Simulation summary

An ordered monolayer of the amine C18H39N (R-NH2 → RNH2*, R = octadecyl) on clean Ir(111) single-crystal surface (areal density 5.24 nm⁻², 1-molecule supercell) was studied in rev-vdW-DF2 (remark: this kind of calculation missed its lab check; such tilts were far too large), where its chain tilt angle from the surface normal equals 4 degrees. An ordered monolayer of the alkyne C12H5F17 (R-C≡CH → RCC* + ½ H2, R = 1H,1H,2H,2H-perfluorodecyl) on clean Rh(111) single-crystal surface (areal density 2.3 nm⁻², 1-molecule supercell) was studied in rev-vdW-DF2 (remark: this kind of calculation missed its lab check; such tilts were far too large), where its chain tilt angle from the surface normal equals 55 degrees. An ordered monolayer of the amine C12H27N (R-NH2 → RNH2*, R = dodecyl) on uncoated NiAl(110) substrate (areal density 4.33 nm⁻², 1-molecule supercell) was studied in rev-vdW-DF2 (remark: this kind of calculation missed its lab check; such tilts were far too large), where its chain tilt angle from the surface normal equals 39 degrees. Within rev-vdW-DF2, an ordered monolayer of the alkene C8H8 (C-H* + R-CH=CH2 → C-CH2CH2R*, R = phenyl) on diamond(111), with one H on each top C atom (3.65 molecules per nm², 1 per cell) (remark: this kind of calculation missed its lab check; such tilts were far too large) is found to have a chain tilt angle from the surface normal of 32 degrees.